DFT results

crystal & case & functional & Hirshfeld charge q(Hf) [e] & lowest I Hirshfeld atomic charge [e] & highest Hirshfeld charge on any I atom [e] & Hirshfeld ρs(Hf) & min. Hirshfeld spin on one I atom & highest Hirshfeld spin population among the iodine atoms \\
\hline
gaseous HfI4⁺ & doublet, cation of: hafnium tetraiodide & ωB97X-D3(BJ) & 0.49 & 0.04 & 0.21 & -0.01 & 0.01 & 0.50 \\